DFT results

Q: What does DFT (r2SCAN) give for tetragonal PdAu (I4$_1$/amd, No. 141)?
A: The G is 47 GPa and the Young's modulus (Y) is 129 GPa.

Q: What does DFT (PBEsol) give for orthorhombic Na$_7$O$_2$(PO$_4$) (Pna2$_1$, No. 33)?
A: The G is 21 GPa and the Young's modulus (Y) is 56 GPa.